At the r2SCAN on r2SCAN+rVV10 geometries level, a surface Ru atom (bonded to H and 9 Ru; 1.2 Å below the adsorbate-free surface's top heavy atom) beside the adsorbed product of the step SiMe3(NMe2) → SiMe3* + NMe2* on Ru(0001) slab with an ordered (2×2) overlayer of O adatoms in threefold hcp positions (¼ monolayer) (coverage 0.99 per nm²) (remark: the product may have lower forms) shows a ground-state Bader charge of Ru of 0.03 e and a Bader charge of Ru with the core hole (hole charge included) of -0.25 e.

According to harmonic transition-state theory on r2SCAN+rVV10//rev-vdW-DF2, the reaction SiH3SiH2* → SiH3* + SiH2* on Mo(321) (remark: the same calculation in rev-vdW-DF2 missed its lab check on barriers; an adsorbate has partly split; the barrier may be far too high, as the path may not begin at the reactant's lowest pose) has a log10 of the forward rate constant in s⁻¹ at 200 °C of 3.7, a log10 of the forward rate constant in s⁻¹ at 300 °C of 5.3 and a log10 of the forward rate constant in s⁻¹ at 400 °C of 6.4.

According to B2GP-PLYP-D3(BJ)//ωB97X-D3(BJ), electron-impact ion-pair formation from gas-phase SnH(NH2)3 giving Sn(NH2)3⁺ and H⁻ (remark: not checked against measurements; a structure keeps a stray imaginary mode) has a 0 K thermochemical limit for the reaction of 8.95 eV.

According to a collision-limit estimate on ωB97M-V//PBE0-D3(BJ), the gas-phase reaction SnCl(OH)3 → SnCl(OH)2 + OH (remark: not checked against measurements) has an upper-limit estimate of log10(k_∞ / s⁻¹) at T = 200 °C of -22.4, an upper-limit estimate of log10(k_∞ / s⁻¹) at T = 300 °C of -15.4 and an upper-limit estimate of log10(k_∞ / s⁻¹) at T = 400 °C of -10.5.

At the r2SCAN+rVV10 level, adsorbed SiH4 on clean AlN(10-10) (coverage 1.08 per nm², intact) (remark: at best metastable, as a reacted form is lower in r2SCAN+rVV10) shows a shortest H(adsorbate)-Al(surface) bond length of 1.89 Å and a maximum change in Si–H bond length upon adsorption of 0.038 Å.

At the rev-vdW-DF2 level, Al(N(CH3)2)3* on Al-terminated Al3Ta(110) shows an adsorption-induced change in zero-point energy of 0.04 eV, a Bader charge on the adsorbate (net) of -0.80 e, a Δφ on adsorption at 1.86 nm² per adsorbate of -0.45 eV and a highest unscaled harmonic adsorbate frequency ω_max of 3004 1/cm.

At the optB88-vdW//r2SCAN+rVV10 level, WOCl4 adsorbed on a-Si3N4 with an areal density of 4.3 per nm² for NH2 and 4.3 per nm² for NH (1.16 nm² cell) (remark: not checked against measurements; includes a surface proton's move; one patch of a glass that a learned potential made; the slab has a lower form) shows an adsorption energy of the intact molecule, negative when bound of -1.97 eV.

At the DFT-PBEsol level, the (10-10) facet of cobalt (Co) [P6_3/mmc, #194] (17.0 Å slab, relaxed in the 1×1 cell, cut between atomic planes 1.42 Å apart, for the Co atom 2.05 Å below the outermost atom) shows a vertical shift from the bulk lattice site (positive towards the vacuum) of 0.00 Å, an in-plane displacement from the bulk position of 0.00 Å, a QTAIM atomic charge of 0.02 e, a d_min(Co-Co) of 2.39 Å and a site-resolved magnetic moment of 1.66 μ_B.

At the G0W0@r2SCAN + r2SCAN relaxation energies level, Cu substituting for Li in LiNbO3-type lithium tantalate (remark: less sure for a partly filled d or f shell; the carriers may be the host's own; a charge may not be stable; the host's gap is unsure; a doubtful quasiparticle; not converged with the cell's size; not checked against measurements) shows a (4+/3+) level relative to the valence band maximum of 0.41 eV.

According to LAK on r2SCAN geometries, an O atom (bonded to 2 In and 1 Ga; 2.87 Å from the defect) at an O vacancy holding two H (charge 0; as two H on metals; the missing O was bonded to 2 In, 1 Ga and 1 Zn; nearest metals Zn at 1.9 Å, Ga at 2.1 Å, In at 2.5 Å, In at 3.1 Å and In at 3.6 Å) in amorphous In-Ga-Zn oxide (In:Ga:Zn = 3:2:1) (remark: such values missed their lab check; a learned potential made the glass) has a C_Q(¹⁷O) of 4.85 MHz.

At the HSE06-D3(BJ)//r2SCAN+rVV10 level, the etch step *ZrCl + *O + HCl(g) → *ZrCl-Cl + *O-H (HCl splitting its H-Cl bond; once the site has reacted with 1 HCl) on clean m-ZrO2(-111) (1.33 nm² cell) (remark: not checked against measurements) shows a product energy with respect to the separated reactants of -0.87 eV.

According to optB88-vdW//PBE0-D3(BJ), the gas-phase reaction Al(N(CH3)2)2(hfac) → Al(CH3NCH2)(hfac) + HN(CH3)2 (hfac: hexafluoroacetylacetonate) (remark: the same calculation in ωB97M-V missed its lab check on main-group barriers; the saddle lies below the separated products) has an activation enthalpy ΔH‡ at 298 K, one step of 207.6 kJ/mol.